Calculations on YPt2Si2 in P4/nmm with GGA-PBE yield a B$_0$ of 154 GPa.
Calculations on Co$_3$Hf$_2$In in R-3m with the learned potential PET-OMATPES, at its own relaxed structure and not DFT's yield a MLIP equilibrium volume V$_0$ of 15.71 Å3/atom, an E$_{form}$ (relaxed and evaluated with an ML potential) of -0.109 eV per atom and a ML-potential energy above competing phases at the potential's own optimised structure of 228 meV atom⁻¹.
Calculations on CoIrMnSi in I-4m2 with r²SCAN yield a net magnetization of 0.00 Bohr magnetons per atom.
With GGA-PBE, we obtain for Al$_3$NiTi$_2$ in P6$_3$/mmc a maximum local magnetic moment of 0.56 μB, a μ_0M_s of 0.20 T, a magnitude of the spin polarisation of the Fermi-level density of states of 33 % and an energy advantage of parallel spin alignment over the best alternative arrangement of 5 meV per magnetic atom.
Calculations on InPt$_2$Y in P6$_3$/mmc with HSE yield a theoretical density of 12.22 g/cm3 and a formation energy ΔE$_{cp}$ relative to the most competing phases of -34 meV atom⁻¹.
Calculations on Ge$_2$LuNi$_2$ in I4/mmm with r²SCAN yield a theoretical density of 9.43 g/cm3, a formation energy ΔE$_{cp}$ relative to the most competing phases of -46 meV atom⁻¹, a cohesive energy of the solid of 4.93 eV per atom and an electronic density of states at the Fermi level N(E$_F$) of 0.59 per eV per atom.
Calculations on BaFeGaO$_4$ in C2 with r²SCAN+rVV10 yield a maximum local magnetic moment of 3.51 μB, a μ_0M_s of 0.00 T and an energy advantage of parallel spin alignment over the best alternative arrangement of -322 meV per magnetic atom.
Calculations on Heusler Ru2TaGa in Fm-3m with r²SCAN yield a net magnetization of 0.00 Bohr magnetons per atom.
Calculations on inverse spinel Mg$_2$O$_4$Ti in Imma with r²SCAN yield a net magnetization of 0.00 Bohr magnetons per atom.
With HSE, we obtain for CoNbO$_4$ in I4$_1$md a calculated E$_{gap}$ of 3.28 eV.
Calculations on As$_2$K$_2$Ni in Cmcm with r²SCAN yield a theoretical density of 3.46 g/cm3, a cohesive energy of the solid of 2.79 eV per atom and an electronic density of states at the Fermi level N(E$_F$) of 0.465 per eV per atom.
Calculations on Ga5As3Te3 in P1 with GGA-PBE yield a net magnetization of 0.00 Bohr magnetons per atom.
Calculations on Ba$_2$LuNbO$_6$ in C2/m (gap: HSE06, wavelength: 589, thickness: 500) with r²SCAN with independent particles and HSE06's gap, where absorption reaches 1 per μm yield a photon energy at α = 1 × 10⁴ cm⁻¹ of 4.54 eV.
Calculations on Al$_8$Fe$_4$V in I4/mmm with r²SCAN yield an enthalpy of formation of -0.26 eV per atom.
With r²SCAN, we obtain for Li3Be2B in R-3m (no spin) a shear modulus μ of 22 GPa and a Young modulus of 54 GPa.
Calculations on LaRh2As2 in P4/nmm with r²SCAN yield a theoretical density of 8.81 g/cm3, a formation energy ΔE$_{cp}$ relative to the most competing phases of -17 meV atom⁻¹, a cohesive energy of the solid of 5.18 eV per atom and an electronic density of states at the Fermi level N(E$_F$) of 0.52 per eV per atom.